Computed values

LiSeAsS (Cm), +1% equibiaxial strain in (100) by PET-OMat-S (machine-learned potential) -> cell volume per atom 21.3 A^3/atom
cobalt aluminum silicide (CoAlSi) (Pnma) by optPBE-vdW (remark: doubtful: it includes the strain energy of another functional's geometry) -> formation enthalpy -0.42 eV atom⁻¹
ZrMo₂O₈ (zirconium molybdate) (P-3m1), under an applied pressure of 6 GPa by r²SCAN+rVV10 (remark: doubtful) -> reciprocal of the direction-averaged inverse hole effective mass 4.147 m₀
UCd₂P₂O₁₀ (C2/m) by GGA-PBEsol -> cell volume per atom 14.3 A^3/atom
Nb2GaSn3 (Fdd2) by PET-MAD-S 1.6 (machine-learned potential) -> cell volume per atom 21.8 A^3/atom
Hg3S2Se (R3m) by MACE-MPA-0 (machine-learned potential) -> bulk modulus 45 GPa
Mo-Ir-Ag-Pt compound Mo₂IrAg₂Pt₃ (Pmm2) by r²SCAN -> electronic DOS in a window of about ±0.2 eV centered on the Fermi energy 0.898 states/eV per atom
Fe2Pt3Ni2 (I4mm) by GGA-PBEsol -> formation enthalpy -0.11 eV atom⁻¹